{"compound": "Pca2₁ ZrO2 with 12.5% V on cation sites and 6.25% N on anion sites", "system": "σ = 0, Zr28V4O60N4 SQS (one configuration), homogeneous P reversal through P4_2/nmc", "method": "DFT (LDA)", "remark": "not checked against measurements; the polar phase is strongly distorted; a more distorted form of the stress-free polar phase is lower", "activation barrier for ferroelectric switching [meV per formula unit]": 52.8, "energy difference between the reversed and initial states at fixed dopant positions [meV per formula unit]": 29.7, "spontaneous polarization P_s (half the switched charge along c) [μC/cm²]": 45.3}
{"compound": "Mg-Mo co-doped wurtzite AlN with 6.25% Mg and 2.08% Mo on the cation sites", "system": "zero pressure, single Al44Mg3MoN48 SQS realization, lowest switching path found with all atoms free to move independently, 48 f.u.", "method": "DFT-PBEsol", "remark": "not checked against measurements", "activation barrier for ferroelectric switching [meV per formula unit]": 74.7}